First-principles data

DFT (LDA) predicts that the (001) surface plane of MnP-type ZrTe (space group Pnma) (10.5 Å slab) has a work function of 3.91 eV.

DFT-PBE predicts that the (110) surface plane of CaF2-type CoSi2 (9.4 Å slab) has a work function of 4.89 eV. In experiments on CoSi2 (Fm-3m), the work function is 4.55 eV (polycrystal).

DFT-PBEsol predicts that the (001) surface plane of Au4Ag (space group C2/m) (6.1 Å slab) has a work function of 5.08 eV.

DFT-PBE predicts that the (010) surface plane of α-Ga (7.8 Å slab) has a work function of 4.27 eV. As measured, Ga (Cmce) has a work function of 4.1 eV.

DFT-PBE predicts that the (010) surface plane of ordered Zr0.5Ti0.5Si (space group Pmn21) (20.1 Å slab) has a work function of 2.55 eV.

hybrid DFT (HSE06) gives a neutral vacant S site (3-fold site) in a sheet of ordered Sc2S1.5Se1.5 (20-atom simulation cell) (remark: doubtful) a work function of 4.51 eV.

DFT-PBE predicts that the (0001) surface of Sc3Cd (space group P63/mmc) (10.4 Å film) has a work function of 3.70 eV.

rev-vdW-DF2 gives the (010) surface plane of SnGeSb2Se2Te3 (space group Cm) (8.9 Å slab) (remark: doubtful) a work function of 4.82 eV.

vdW-DF2 gives the (0001) surface plane of Co2Ni (space group P-3m1) (12.0 Å slab) a work function of 5.07 eV.

DFT-PBEsol gives the (110) surface of AuIn (space group P4/mmm) (10.4 Å film) a work function of 4.34 eV.

DFT-PBE predicts that the (100) surface of Pt2InAs (space group Pmn21) (7.4 Å film) has a work function of 4.56 eV.

DFT (LDA) predicts that the (100) surface plane of Ag2CuSn (space group Pmn21) (4.6 Å slab) has a work function of 4.75 eV.

DFT-PBEsol gives the (110) surface plane of zinc-blende BP (space group F-43m) (4.8 Å slab) a work function of 5.86 eV.

DFT (LDA) gives a nanosheet of HfSTe (space group P3m1) (2-layer) a work function of 5.04 eV.

DFT (r2SCAN) predicts that the (0001) surface plane of delta-Al3Ni2 (space group P-3m1) (9.8 Å slab) has a work function of 4.12 eV.

DFT (LDA) gives the (100) surface of AuCu2Sn3 (space group C2/m) (10.9 Å film) a work function of 4.45 eV.